DFT results

crystal  symmetry  case  functional  result  measured
EuAl2O(BO3)2  R32  -  DFT-r2SCAN  crystallographic density Dx 3.38 g/cc; formation energy with respect to competing phases 26 meV/atom; cohesive energy 6.51 eV/atom  -
RuB8O6  P-3  -  DFT-r2SCAN  crystallographic density Dx 2.77 g/cc; formation energy with respect to competing phases 556 meV/atom; cohesive energy 6.09 eV/atom; total DOS at the Fermi energy 0.05 per eV per atom  -
W2BaP2  I4/mmm  -  DFT-r2SCAN  enthalpy of formation -0.6 eV/atom  -
In2BeSi4As8  I-4  -  r²SCAN+rVV10  net spin moment 0.0 μ_B/atom  -
Tl2Li2SiO4  C2  -  DFT-r2SCAN  enthalpy of formation -2.0 eV/atom  -
CsCl-type BaTe  -  -  r²SCAN+rVV10  crystallographic density Dx 5.89 g/cc; formation energy with respect to competing phases 140 meV/atom; cohesive energy 4.34 eV/atom  BaTe (Fm-3m): cohesive energy = 707 kJ/mol, or 3.66 eV per atom (heats of formation); BaTe (phase not stated): density = 5.13 g/cm³ (cubic)
SnSr3SeS3  Cm  -  DFT-HSE06  volume per atom 28 A^3/atom  -
LiHgBF6  P1  start: r²SCAN  GW (G0W0@r²SCAN)  computed VBM–CBM gap 9.1 eV  -
SiNH2F3  C222_1  -  r²SCAN+rVV10  enthalpy of formation -2.1 eV/atom  -
TlCsI3  Cmcm  -  r²SCAN+rVV10  enthalpy of formation -1.0 eV/atom  -
SnBr2  Pnma  -  r²SCAN+rVV10  CBM effective mass 0.68 m₀  -
Pb2(C2O4)Cl2  C2/m  -  r²SCAN, of the electrons alone, at long wavelengths  optical index n 2.056; birefringence Δn 0.158  -
PdSrP  P-6m2  -  isotropic Eliashberg theory in PBEsol  isotropic Eliashberg Tc 0.6 K  -
Pt3CaO4  Pm-3n  -  DFT-r2SCAN  net spin moment 0.0 μ_B/atom  -
Cu3Sb  I4/mmm  -  DFT-r2SCAN  net spin moment 0.0 μ_B/atom  -
AuCu3-type ScIn3  Pm-3m  -  DFT-r2SCAN  computed VBM–CBM gap 0.0 eV  -